Crystal; Symmetry; System; Functional; Remark; Result; observed
tetragonal SrLiSF; P4/nmm; -; BEEF-vdW; -; "c13 29.98 GPa; c33 73.02 GPa; c44 29.48 GPa; Hill-averaged Poisson ratio 0.242; vL (polycrystal) 5.139 km s⁻¹; transverse sound velocity vt of the polycrystalline aggregate 2.998 km s⁻¹"; -
CaSbO2Cl; P21/m; -; r2SCAN+D3(BJ); without LO-TO splitting; top zone-centre optical mode 655 1/cm; -
monoclinic In4Se3S; Cm; -; BEEF-vdW; -; V/N 32.1 Å³ per atom; -
monoclinic Sn2SiGe3; Cm; -; PET-MAD-S 1.6 (machine-learned potential); -; "G_Hill 31.93 GPa; Young's modulus (Voigt–Reuss–Hill average) 80.48 GPa; Hill-averaged Poisson ratio 0.260; Vickers hardness predicted by an empirical model 4.821 GPa; vL (polycrystal) 4.395 km s⁻¹; transverse sound velocity vt of the polycrystalline aggregate 2.501 km s⁻¹"; -
orthorhombic Ta2O5; Cmmm; +2% biaxial strain in the (001) plane; GGA-PBEsol; -; "length of lattice vector a 3.922 Å; b lattice parameter 13.28 Å; lattice parameter c 3.857 Å; ρ 7.306 g/cm3; average nearest-neighbour interatomic distance 1.959 Å; minimum first-shell distance around Ta 1.929 Å"; unstrained Ta2O5 (α (tetragonal)): density 8.37 g/cm³ (296 K)
wurtzite BeTe; -; +0.75% biaxial strain in the (11-20) plane; GGA-PBEsol; -; V/N 22.3 Å³ per atom; -
TaPd2P2; P-3m1; -; r²SCAN; -; "ρ 9.638 g/cm3; average nearest-neighbour interatomic distance 2.399 Å; length of lattice vector a 3.885 Å; lattice parameter c 6.006 Å; average of the 6 shortest interatomic distances from the Ta site 2.643 Å"; -
6H-SiC; P63mc; +1% biaxial strain in the (11-20) plane; GFN1-xTB (tight binding); -; "strain energy 3.153 meV per atom; mean in-plane stress σ∥ (positive = tensile) 4.430 GPa"; -
CuInTe2; I-42d; +1.8% shear strain between [110] and [001]; CHGNet 0.3.0 (machine-learned potential); -; lowest zone-center optical phonon frequency (negative if imaginary) 18.20 1/cm; -
chalcopyrite CdSiP2; -; at 0.5 GPa; GW (G0W0 from HSE06); -; computed bandgap energy 2.04 eV; CdSiP2 (chalcopyrite, I-42d) at ambient pressure: band gap 2.2 eV (298 K)
BaCaH2O2At2; Cm; -; HSE; -; "largest normal-mode wavenumber at the simulation cell's Brillouin-zone center 3815 1/cm; energy of mixing ΔE_mix (reference states: CaHOAt and BaHOAt, both in space group C2/m) 14.11 meV per atom"; -
Mn2AlB2 MAB phase; -; +2% uniaxial strain along [100], other dimensions held; r²SCAN; -; "average nearest-neighbour interatomic distance 2.011 Å; minimum first-shell distance around Mn 2.133 Å; longest Mn bond length in the first coordination shell 2.152 Å"; -
orthorhombic MgAlIn2; F222; -; TM; -; "electronic DOS in a window of about ±0.4 eV centered on the Fermi energy 0.404 states/eV per atom; energy of mixing ΔE_mix (reference states: MgIn3 and MgAl3, both in space group I4/mmm) 61.20 meV per atom"; -
trigonal KGeO6I; P312; -; MACE-MPA-0 (machine-learned potential); without LO-TO splitting; top zone-centre optical mode 656 1/cm; -
orthorhombic Cs2HgClBr3; Immm; +1% biaxial strain in the (100) plane, other dimensions held; GGA-PBEsol; -; computed minimum vertical band gap 2.137 eV; -
monoclinic Na4H2O2BrCl; Pm; -; GGA-PBEsol; -; static dielectric constant κ 7.3; -
cubic Co4Hf3V; Im-3m; -; GGA-PBEsol; -; bulk elastic modulus 174 GPa; -
rhombohedral W3PN2; R32; -; r²SCAN; -; V/N 11.9 Å³ per atom; -
tetragonal HgSc2Se4; P-42m; -; mBEEF; -; V/N 30.7 Å³ per atom; -
NaBaAs; F-43m; -; MGGAC; -; computed bandgap energy 1.90 eV; -
trigonal Pt2CdGa2; P-3m1; -; GGA-PBEsol; -; electronic DOS in a window of about ±0.2 eV centered on the Fermi energy 0.356 states/eV per atom; -
chalcopyrite CuBSe2; I-42d; -1.5% biaxial strain in the (100) plane; PET-OMat-S (machine-learned potential); -; lowest zone-center optical phonon frequency (negative if imaginary) 62.77 1/cm; -
orthorhombic MoAl; Cmmm; -; GGA-PBEsol; without LO-TO splitting; top zone-centre optical mode 363 1/cm; -
hexagonal MnNi; P-6m2; -; PBEsol+DMFT; not the ground state; "largest screened d-shell local moment in the paramagnetic phase 1.430 μB; instantaneous d-shell moment (maximum over sites) 2.459 μB; quasiparticle mass enhancement 2.435"; -